DFT results

compound & space group & case & experiment & theory & remark & EA [eV] \\
\hline
(11-20) rhombohedral Zn3Cd2S2Se3 surface & R3m, rhombohedral & 6.0 Å film & - & PBEsol & - & 3.9 \\
monoclinic calcium pyrovanadate (Ca2V2O7) & C2/m, monoclinic & (110)-oriented surface, 11.2 Å film & - & HISS & - & 2.8 \\
(001) monoclinic AlNaSe2 surface & C2/m, monoclinic & 16.9 Å film & - & r2SCAN & - & 3.3 \\
SnHfO4 & - & film, in (001) orientation,, about 10 Å thick (on the ordered crystal's own axes) & - & r2SCAN & - & 4.1 \\
(010) monoclinic LaBrI2 surface & P21/m, monoclinic & 11.4 Å film & - & HSE06 & - & 3.1 \\
PbSnS2 & Pmmn & (100) surface, 8.2 Å film & - & PBEsol & - & 3.5 \\
(100) orthorhombic calcium metaplumbate surface & - & 5.9 Å film & - & r2SCAN+rVV10 & - & 4.6 \\
(100) tetragonal Cu2CaGeSe4 surface & I-42m, tetragonal & 9.1 Å film & - & LDA & - & 3.9 \\
(100) tetragonal AlIn2AsSb2 surface & I-4m2, tetragonal & 8.8 Å film & - & r2SCAN+rVV10 & - & 3.9 \\
cadmium dibromide (CdBr2) & - & 2D slab & - & PBEsol+D3(BJ) & - & 3.4 \\
(010) monoclinic Mg3S2Se surface & Cc, monoclinic & 6.1 Å film & - & LAK & - & 2.9 \\
(001) orthorhombic CdBaS2 surface & Pnma, orthorhombic & 20.7 Å film & - & LDA & - & 4.1 \\
rhombohedral strontium titanium trioxide (SrTiO3) & R-3, rhombohedral & (11-20)-oriented surface, 5.4 Å film & SrTiO3 (Pm-3m): electron affinity 3.9 eV & PBEsol & - & 2.4 \\
(110) tetragonal RhSbO4 surface & I41md, tetragonal & 11.6 Å film & - & HISS+SOC & - & 5.1 \\
monoclinic germanium ditelluride (GeTe2) & C2/c, monoclinic & (001)-oriented surface, 20.1 Å film & - & HSE12s & doubtful: this k-mesh is coarse for a metal & 4.9 \\
(100) tetragonal Mg5STe4 surface & I-4m2, tetragonal & 9.0 Å film & - & r2SCAN & doubtful: the cells may differ in a second way, such as a distortion that only some of them made, so their differences needn't come from the stated change & 3.0 \\
(11-20) rhombohedral Pb2STe surface & R3m, rhombohedral & 12.8 Å film & - & PBEsol & - & 3.5 \\
(11-20) rhombohedral Sc2PBi surface & R-3m, rhombohedral & 3.8 Å film & - & r2SCAN+SOC & - & 4.0 \\
orthorhombic bismuth indate (BiInO3) & Pnma, orthorhombic & (001)-oriented surface, 8.4 Å film & - & PBEsol & - & 3.0 \\
(11-20) trigonal CoSrO6At surface & P312, trigonal & 5.2 Å film & - & SCAN & - & 5.3 \\
KBaHgSb & F-43m & (110) surface, 11.6 Å film & - & PBEsol & - & 2.1 \\
(11-20) trigonal Mg5CaAs4 surface & P-3m1, trigonal & 4.3 Å film & - & r2SCAN+D4 & - & 3.1 \\
(010) monoclinic BiSrO2Cl surface & P21/m, monoclinic & 8.4 Å film & - & LDA & - & 2.6 \\
(11-20) hexagonal Li6AsSb surface & P-6m2, hexagonal & 4.5 Å film & - & mBEEF & - & 2.3 \\